First-principles data

Within ωB97X-D3(BJ), gaseous MoOCl2 (name: dichlorooxomolybdenum) is found to have a ZPVE of 0.147 eV.
gaseous InH2(tBu)⁺ (doublet, cation of: (tert-butyl)dihydridoindium) was studied in ωB97X-D3(BJ), where its ZPVE equals 3.594 eV.
Within ωB97X-D3(BJ), gaseous V(OMe)2⁻ (triplet, anion of: dimethoxovanadium) is found to have a ZPVE of 2.226 eV.
gaseous Cu(acac)(OH2)⁻ (doublet, in loosely held pieces, anion of: (acetylacetonato)(aqua)copper) was studied in ωB97X-D3(BJ), where its ZPVE equals 3.690 eV.
gaseous HfO(OH)2 (name: dihydroxooxohafnium) was studied in ωB97X-D3(BJ), where its ZPVE equals 0.770 eV, its harmonic wavenumber of the lowest-frequency vibration equals 88 cm-1 and its highest harmonic frequency equals 3976 cm-1.
Within ωB97X-D3(BJ), gaseous CF2CFCF2⁻ (singlet, anion of: pentafluoroallyl radical) is found to have a ZPVE of 0.741 eV, a harmonic wavenumber of the lowest-frequency vibration of 58 cm-1 and a highest harmonic frequency of 1805 cm-1.
Within ωB97X-D3(BJ), gaseous nHexNH2 (name: hexylamine) is found to have a ZPVE of 5.668 eV.
Within ωB97X-D3(BJ), gaseous ScCl2⁻ (singlet, anion of: scandium dichloride) is found to have a ZPVE of 0.044 eV.
Within ωB97X-D3(BJ), gaseous SnCl2(OH)2⁺ (doublet, cation of: dichlorodihydroxotin) is found to have a ZPVE of 0.790 eV, a harmonic wavenumber of the lowest-frequency vibration of 102 cm-1 and a highest harmonic frequency of 3747 cm-1.
gaseous Si(NH2)(NMe2) (name: amido(dimethylamido)silicon) was studied in ωB97X-D3(BJ), where its ZPVE equals 2.984 eV.
gaseous GaH(AsH3) (name: (arsine)hydridogallium) was studied in ωB97X-D3(BJ), where its ZPVE equals 0.768 eV, its harmonic wavenumber of the lowest-frequency vibration equals 57 cm-1 and its highest harmonic frequency equals 2310 cm-1.
gaseous VO(OMe)2⁻ (triplet, anion of: dimethoxooxovanadium) was studied in ωB97X-D3(BJ), where its ZPVE equals 2.276 eV.
gaseous GaFCl2 (name: dichlorofluorogallium) was studied in ωB97X-D3(BJ), where its ZPVE equals 0.129 eV.
gaseous IrBr(CO)2⁻ (doublet, anion of: bromodicarbonyliridium) was studied in ωB97X-D3(BJ), where its ZPVE equals 0.450 eV, its harmonic wavenumber of the lowest-frequency vibration equals 24 cm-1 and its highest harmonic frequency equals 2018 cm-1.
Within ωB97X-D3(BJ), gaseous AlFCl (name: chlorofluoroaluminium) is found to have a ZPVE of 0.096 eV.
Within ωB97X-D3(BJ), gaseous CoCl (name: cobalt monochloride) is found to have a ZPVE of 0.025 eV and a harmonic wave number ν̃_harm of 402 cm-1.
gaseous LaCl3(NHMe2) (name: trichloro(dimethylamine)lanthanum) was studied in ωB97X-D3(BJ), where its ZPVE equals 2.673 eV.
Within ωB97X-D3(BJ), gaseous CF2Br⁺ (singlet, cation of: bromodifluoromethyl radical) is found to have a ZPVE of 0.320 eV.
gaseous SnMe3 (name: trimethyltin) was studied in ωB97X-D3(BJ), where its ZPVE equals 2.928 eV.
Within ωB97X-D3(BJ), gaseous SnCl2I⁻ (singlet, anion of: dichloroiodotin) is found to have a ZPVE of 0.064 eV.
Within ωB97X-D3(BJ), gaseous Rh(C2H4)(CO) (name: carbonyl(ethylene)rhodium) is found to have a ZPVE of 1.665 eV.
gaseous GeH(NH2) (name: amidohydridogermanium) was studied in ωB97X-D3(BJ), where its ZPVE equals 0.887 eV, its harmonic wavenumber of the lowest-frequency vibration equals 495 cm-1 and its highest harmonic frequency equals 3710 cm-1.
gaseous AlCpCl⁻ (singlet, rearranged, anion of: chloro(cyclopentadienyl)aluminium) was studied in ωB97X-D3(BJ), where its ZPVE equals 2.284 eV.
Within ωB97X-D3(BJ), gaseous RuI2(CO)2⁺ (doublet, cation of: dicarbonyldiiodoruthenium) is found to have a ZPVE of 0.511 eV, a harmonic wavenumber of the lowest-frequency vibration of 59 cm-1 and a highest harmonic frequency of 2262 cm-1.